According to r2SCAN+rVV10, MgNa3SbTe [P4/nmm, #129] has a net magnetic moment of 0.00 μB/atom.
At the r2SCAN level, GaScRa2O5 [Imma, #74] shows a computed band gap of 3.14 eV.